First-principles data

We ran anisotropic Eliashberg theory in r²SCAN on zeta-Ta$_{4}$C$_{3}$ and found that its anisotropic Eliashberg T$_{c}$ (r2SCAN) is 0.0 K.